Zr4NiZn3 (P4/mmm), substitutional Cd on the Zn site (CdZn) (site 2 of 2), site fraction 1/12 by vdW-DF2 -> density of states within about 0.4 eV of the Fermi level 0.837 states/eV per atom
Fe2Pd8Sb (C2/m) by PBEsol+DMFT -> largest lasting moment of a d shell in the paramagnet 2.957 μB, largest instantaneous moment of a d shell 3.064 μB
CuInHfSe4 (Imma) by r2SCAN -> lattice constant a 7.649 Å, lattice constant b 7.765 Å, lattice constant c 11.20 Å
Fe2Co3Ni2, (100) surface slab, roughly 8 angstroms thick, using the ordered phase's crystallographic axes, outermost iron atoms replaced by copper by HSE06 -> density of states within about 0.2 eV of the Fermi level 0.359 states/eV per atom, spin polarisation near the Fermi level -30.85 %, largest spin moment on one atom 3.167 μB
CsRbPb2Bi2 (Imm2), (010) surface, thickness t = 14.0 Å by HSE06 -> electron affinity 2.76 eV
Ba3SrAg (Pm-3m) by LDA (remark: doubtful: it includes the strain energy of another functional's geometry) -> energy of formation 0.01 eV per atom
ScAsTe, (010) film, about 8 Å thick (on the ordered crystal's own axes), with Bi for the outermost As by PBEsol -> work function 4.25 eV
Na2ThP2 (P-3m1) by PBEsol (remark: without LO-TO splitting) -> top optical phonon 259 cm⁻¹
TiTe (Pnma), (100) surface, 10.1 Å film by HISS+SOC (remark: doubtful) -> electron affinity 4.53 eV
Cu2ZnBr4 (I-42m), (101) surface, 14.9 Å film by HSE06 -> theoretical band gap 3.13 eV
Ge3Si2C (I-4m2), (100) surface, H-terminated 7.4 Å slab by vdW-DF3-opt2 -> ionization potential 4.22 eV
V2Ru3 (I4/mmm), neutral Ru vacancy (Vac_Ru) (4-fold site), 25-site supercell by HSEsol -> density of states within about 0.4 eV of the Fermi level 0.516 states/eV per atom